Computed values

[r2SCAN] Ta26CsS4 (P4/mmm) (remark: with spin-orbit coupling): signed distance to the hull of all other phases (positive above) = 33 meV/atom
[r2SCAN+rVV10] Al16Zn8Li16Se39 (P1): signed distance to the hull of all other phases (positive above) = 38 meV/atom
[r2SCAN] PdZn2 (Fddd): signed distance to the hull of all other phases (positive above) = 6 meV/atom
[r2SCAN+rVV10] Sc2CuSi (I41md): signed distance to the hull of all other phases (positive above) = 39 meV/atom, N(EF) = 0.56 per eV per atom
[r2SCAN] ZrSc4N4 (R-3m): signed distance to the hull of all other phases (positive above) = 47 meV/atom, N(EF) = 0.38 per eV per atom
[r2SCAN] KHf2N3 (I4/mmm): signed distance to the hull of all other phases (positive above) = 10 meV/atom
[r2SCAN] Cu2ThSrGe2N2 (P4mm): signed distance to the hull of all other phases (positive above) = 93 meV/atom, N(EF) = 0.21 per eV per atom
[r2SCAN+rVV10] Ag3NbPo4 (P-43m) (remark: with spin-orbit coupling): signed distance to the hull of all other phases (positive above) = 113 meV/atom
[r2SCAN+rVV10] NiTe3 (P-3m1): signed distance to the hull of all other phases (positive above) = 78 meV/atom, N(EF) = 0.43 per eV per atom
[r2SCAN] MgNaSbO4 (Pbcn): signed distance to the hull of all other phases (positive above) = 22 meV/atom
[r2SCAN] Sr2HgGa (Fm-3m) (remark: with spin-orbit coupling): signed distance to the hull of all other phases (positive above) = 56 meV/atom
[r2SCAN] Ga3In8Pd2Ni26MgN8 (Pm): signed distance to the hull of all other phases (positive above) = 86 meV/atom
[r2SCAN+U] LaBi8Fe7B16O48 (P-1) (remark: with spin-orbit coupling): signed distance to the hull of all other phases (positive above) = 31 meV/atom
[r2SCAN] Ni11Ru11Al20Te2 (P-4m2): signed distance to the hull of all other phases (positive above) = 37 meV/atom, N(EF) = 0.24 per eV per atom
[r2SCAN] AlSmCaGeO6 (Pc): signed distance to the hull of all other phases (positive above) = 36 meV/atom
[r2SCAN] AlNb3Zr2GeSi2 (P41): signed distance to the hull of all other phases (positive above) = 3 meV/atom, cohesive energy = 6.07 eV per atom, N(EF) = 0.21 per eV per atom